| Compound | Symmetry | Case | Theory | Remark | Result |
|---|---|---|---|---|---|
| AgC2N3 | Pnma, #62 | - | DFT (r2SCAN) | without LO-TO splitting | top optical phonon 2353 cm⁻¹ |
| ordered Mg0.5Cd0.5Se | P-4m2, #115 | - | DFT (r2SCAN) | - | computed band gap 1.94 eV |
| MnFe2Si | Fm-3m, #225 | uniaxial strain ε = -1.5% along [001] | hybrid DFT (HSE06) | doubtful; without LO-TO splitting | top optical phonon 284 cm⁻¹ |
| Ni6Ga4AlIn | I4/mmm, #139 | - | MACE-MPA-0 (machine-learned potential) | - | energy of formation -0.35 eV per atom |
| Ruddlesden–Popper Sr3Ti2O7 | I4/mmm, #139 | [100]–[001] shear strain: +0.75% | DFT (r2SCAN) | without LO-TO splitting | top optical phonon 689 cm⁻¹ |
| Ti4IrRh | P4/mmm, #123 | - | vdW-DF2 | - | volume 16.3 Å³ per atom |
| wolframite-type MgMoO4 | P2/c, #13 | - | DFT (PBEsol) | - | mean electron mass 1.78 electron masses |
| Au3Cu5 | Cmmm, #65 | - | hybrid DFT (HSE06) | - | density of states within about 0.4 eV of the Fermi level 0.228 states/eV per atom |